Computed values

H-terminated Si(100)-(2×1) (one H per dimer atom), gain peak (mostly the antisymmetric C-H stretch of CH3 bonded to Si) in the infrared difference spectrum (after less before, reacting groups only, field normal to the surface, 20 cm-1 line width) of the step Si-H* + SiMe3(NMe2) → Si-SiMe3* + HNMe2, in-plane cell area of 1.2 nm²; r²SCAN+rVV10 (remark: not checked against measurements; this method's intensities are noisy on Si and Ge, and weak ones by twofold or more; the product may have lower forms); IR intensity gained per cell (single-line equivalent at equal height): 13 km/mol
germanium (100)-(2×1) surface with one OH group and one hydrogen atom per dimer and the groups lined up on one side of the row, gain peak (mostly the antisymmetric C-H stretch of CH3 bonded to N; the highest in wavenumber of 3 such) in the infrared difference spectrum (after less before, reacting groups only, field normal to the surface, 20 cm-1 line width) of the step O-H* + Hf(NMe2)4 → O-Hf(NMe2)3* + HNMe2, in-plane cell area of 1.3 nm²; r²SCAN+rVV10 (remark: not checked against measurements; this method's intensities are noisy on Si and Ge, and weak ones by twofold or more; the product may have lower forms); IR intensity gained per cell (single-line equivalent at equal height): 5.9 km/mol
hydroxylated MgO(111), with 13.1 bridging OH per nm², gain peak (mostly the O-H stretch of weakly hydrogen-bonded OH bonded to three Mg) in the infrared difference spectrum (after less before, reacting groups only, field normal to the surface, 20 cm-1 line width) of the step O-H* + HfCl4 → O-HfCl3* + HCl, in-plane cell area of 0.9 nm²; r²SCAN+rVV10 (remark: not checked against measurements; the product may have lower forms); IR intensity gained per cell (single-line equivalent at equal height): 260 km/mol
α-cristobalite SiO2(101) surface with 4.9 single silanol groups per nm², gain peak (mostly the O-H stretch of weakly hydrogen-bonded OH bonded to Si; the higher in wavenumber of 2 such) in the infrared difference spectrum (after less before, reacting groups only, field normal to the surface, 20 cm-1 line width) of the step Hf-O-H* + ZrCl4 → Hf-O-ZrCl3* + HCl (earlier: HfCl4 binds at O-H and loses Cl as HCl, then H2O replaces the grafted group's Cl with OH, releasing HCl (three times)), in-plane cell area of 1.6 nm²; r²SCAN+rVV10 (remark: not checked against measurements; the product may have lower forms); IR intensity gained per cell (single-line equivalent at equal height): 140 km/mol